Simulation summary

Within r2SCAN meta-GGA, InPt5Pd2 [Pbam] is found to have a bare plasma frequency ωpl of 3.69 eV, an rms Fermi velocity ⟨v_F²⟩^(1/2) of 2.60 ×10⁵ m/s, an interconnect figure of merit ρλ of 11.5 ×10⁻¹⁶ Ω m², a minimum unscreened plasma frequency of 3.34 eV, a maximum plasma energy ħω_p of 4.15 eV and a ρ × λ (best axis) of 9.98 ×10⁻¹⁶ Ω m².